Simulation summary

Ge8Si15CS48 (space group #1), (010) surface plane / DFT (r2SCAN) / surface formation energy 0.4 J/m^2
AgIn(SeO4)2 (space group #12), (10-1) surface plane / DFT (r2SCAN) / surface formation energy 0.4 J/m^2
AgCuHgSnTe4 (space group #82), (102) surface plane / r2SCAN+rVV10 / surface formation energy 0.4 J/m^2
RbNbSBr4 (space group #85), (110) surface plane / DFT (r2SCAN) / surface formation energy 0.0 J/m^2
Nd2NI3 (space group C2/m), (10-1) surface / r2SCAN+rVV10 / surface formation energy 0.2 J/m^2
MgGa2SnN4 (space group #121), (110) surface plane / DFT (r2SCAN) / surface formation energy 1.9 J/m^2
Ag2ZnSiSe4 (space group #7), (110) surface plane / DFT (r2SCAN) / surface formation energy 0.2 J/m^2
Sr2CaP2 (space group Cmc21), (111) surface / DFT (r2SCAN) / surface formation energy 0.7 J/m^2